First-principles data

Crystal & Space group & Method & Formation energy per atom [eV/atom] \\
\hline
Cu2Ge & Fm-3m & RPA@r2SCAN & 0.17 \\